- (11-20) Hf2CoCuGe2 surface (#156), 4.1 Å film: r2SCAN meta-GGA surface energy per unit area 1.89 J/m^2
- (0001) CaIn2Bi2 surface (#194), 9.2 Å film: PET-OMAD-S (machine-learned potential) surface energy per unit area 0.51 J/m^2
- ScGe2 (Cmcm), (001) surface, 5.7 Å film: HISS (remark: doubtful: it includes the strain energy of another functional's geometry) surface energy per unit area 1.33 J/m^2
- (11-20) Fe2PtNi surface (#166), 6.5 Å film: GGA-PBEsol surface energy per unit area 2.30 J/m^2
- (110) Hf2CN surface (#129), 6.8 Å film: AM05 (remark: doubtful: it includes the strain energy of another functional's geometry) surface energy per unit area 1.84 J/m^2
- (010) VWMo2Si8 surface (#35), 7.8 Å film: GGA-PBEsol surface energy per unit area 2.58 J/m^2
- (001) Fe2Ni5 surface (#15), 12.7 Å film: HSE06 hybrid DFT (remark: doubtful: it includes the strain energy of another functional's geometry) surface energy per unit area 2.07 J/m^2
- (001) ScNbB3 surface (#63), 6.2 Å film: r2SCAN meta-GGA surface energy per unit area 3.32 J/m^2
- (110) V2MoAu surface (#123), 11.0 Å film: HSE06 hybrid DFT (remark: doubtful: it includes the strain energy of another functional's geometry) surface energy per unit area 2.16 J/m^2
- MgZrPdAg (F-43m), (110) surface, 13.9 Å film: GGA-PBEsol surface energy per unit area 1.39 J/m^2
- (110) CoNiZn2 surface (#225), 6.0 Å film: BEEF-vdW (remark: doubtful: it includes the strain energy of another functional's geometry) surface energy per unit area 1.62 J/m^2
- (100) BaGa4 surface (#139), 11.3 Å film: HSE06 hybrid DFT (remark: doubtful: it includes the strain energy of another functional's geometry) surface energy per unit area 0.74 J/m^2
- LaScP (I4/mmm), (100) surface, 4.2 Å film: PET-OMat-S (machine-learned potential) surface energy per unit area 0.75 J/m^2
- (11-20) δ-Pd2Al3 surface (#164), 6.3 Å film: DFT-LDA (remark: doubtful: it includes the strain energy of another functional's geometry) surface energy per unit area 1.60 J/m^2
- (101) AgAl4 surface (#139), 8.5 Å film: GGA-PBEsol surface energy per unit area 1.09 J/m^2
- LaRu2NiGa4 (R-3m), (10-10) surface, 4.8 Å film: r2SCAN meta-GGA surface energy per unit area 1.42 J/m^2